Calculated properties

rock-salt InAs in Fm-3m by r²SCAN => heat of formation -0.1 eV atom⁻¹ [experiment: InAs (F-43m): formation enthalpy = -58.6 kJ/mol (298 K)]
TaAs(103) (I41md)/La2SiO5(100) (P21/c) stack by r2SCAN+rVV10 => minimum distance across the interface d_min 2.06 Å, interface dipole 2.64 eV
Sb(0001) (R-3m)/ZrO2(100) (P42/nmc) stack, coincidence cell 3 by r2SCAN+rVV10 (remark: this method failed a lab check: work of separation) => ideal work of separation 0.514 J m-2
CaO(100) (Fm-3m)/Ga2AsP(001) (P-4m2) [zincblende (100)] stack by r2SCAN+rVV10 => ideal work of separation 0.907 J m-2, minimum distance across the interface d_min 1.94 Å, interface dipole -2.78 eV